Simulation summary

Q: What does PBE give for PtCuAl4 (space group #97)?
A: The cell volume per atom is 15.7 Å^3/atom.

Task: estimate the PBEsol result for Sc4C3N (space group Pm-3m).
Answer: DOS within ~0.4 eV of EF 0.570 states/eV per atom

Q: What does PBE give for the (11-20) surface of ZnSnAs2 (space group P3m1) (8.4 Å film)?
A: The CBM depth below vacuum is 4.40 eV.

Task: estimate the PBE result for a sheet of iron(II) sulfide.
Answer: work function φ 4.91 eV

Q: What does PBEsol give for ordered Sn0.25Si0.5Ge0.25O2 (space group #5)?
A: The bulk modulus is 14 GPa.

Q: What does PBEsol give for a substitutional In impurity at the Pb site in Sn2PbSi (space group #25) (with 25% indium)?
A: The DOS within ~0.4 eV of EF is 0.201 states/eV per atom.

Task: estimate the BLYP result for a neutral O monovacancy (3-fold site) in MnSnO4 (space group #10) (relative to the pure elements, supercell of 24 atoms) (remark: doubtful: it includes the strain energy of another functional's geometry).
Answer: formation enthalpy 2.59 eV

Q: What does r²SCAN+D3(BJ) give for a sheet of HfZrTiS6 (space group R3) (2 layers)?
A: The ionisation energy is 6.53 eV.

Q: What does PBE give for a neutral As antisite on the P site (site 3 of 3) in a sheet of AsP (36-atom host supercell, P-rich regime) (remark: doubtful: it includes the strain energy of another functional's geometry)?
A: The formation enthalpy is -0.07 eV.

Q: What does PBEsol give for RuCoNi (space group #156) (remark: without LO-TO splitting)?
A: The ω_max(Γ) is 275 cm^-1.

Q: What does PW91 give for the SrCaOsH6(110) surface (space group #216) (film thickness 10.4 Å)?
A: The ionisation energy is 3.97 eV.

Task: estimate the SevenNet-l3i5 (machine-learned potential) result for ordered In0.5Ga0.5P0.5Sb0.5 (space group #160).
Answer: formation enthalpy -0.11 eV/atom

Q: What does PBE give for the magnesium germanium phosphide(010) surface (space group #33) (film thickness 4.1 Å)?
A: The ionisation energy is 5.72 eV.

Q: What does LDA give for a neutral Si antisite on the Ge site in GeSi2N4 (space group #9) (relative to the pure elements, supercell of 28 atoms) (remark: doubtful: it includes the strain energy of another functional's geometry)?
A: The formation enthalpy is -2.46 eV.

Task: estimate the PBE result for a neutral Ge vacancy in HfGeO4 (space group Cmmm) (48-atom cell) (remark: doubtful: the moment doesn't fit the electron count, so bands are partly filled on this k-mesh).
Answer: total spin moment per cell 3.035 μ_B and max. atomic spin moment ms 0.409 μ_B

Task: estimate the PBE result for the Ga2AlSb3(100) surface (space group #44) (film thickness 4.4 Å).
Answer: calculated direct gap Eg,dir 1.316 eV

Task: estimate the PBE+D3(BJ) result for a sheet of ordered Hf0.5Zr0.5S2 (space group #12) (thickness of 2 layers).
Answer: mean NN distance 2.545 angstrom, thickness between the outermost atoms 8.685 angstrom and mean spacing of neighbouring layers 5.765 angstrom

Task: estimate the SevenNet-l3i5 (machine-learned potential) result for the Li3In(110) surface (space group #225) (film thickness 4.7 Å).
Answer: surface energy γ 0.44 J/m^2

Q: What does PBE give for the (100) surface of CeAsS (space group P4/nmm) (5.9 Å film)?
A: The DOS within ~0.2 eV of EF is 1.450 states/eV per atom, the spin polarisation near the Fermi level is 83.44 % and the max. atomic spin moment ms is 0.417 μ_B.

Task: estimate the r²SCAN+D3(BJ) result for a substitutional Cl impurity at the Se site (site 6 of 6) in SnPt3S2Se6 (space group #156) (with 16.7% chlorine).
Answer: lattice parameter a 3.701 angstrom, lattice parameter c 21.94 angstrom, doped-site bond distance d_avg, averaged over the 3 nearest neighbours 2.605 angstrom and relative change in volume per atom 0.331 %

Q: What does PET-OMAD-S (machine-learned potential) give for SnSi2Ge3 (space group #156)?
A: The bulk modulus is 64 GPa.

Q: What does PBEsol give for Na2HgO2 (space group I4/mmm)?
A: The calculated direct gap Eg,dir is 1.804 eV.

Task: estimate the LDA result for a sheet of ZrSn2S6 (space group #12) (1L).
Answer: energy of cleavage 0.24 J/m^2

Task: estimate the r²SCAN+rVV10 result for a sheet of GST124 (space group #160) (thickness of 2 layers) (remark: doubtful).
Answer: CBM depth below vacuum 4.18 eV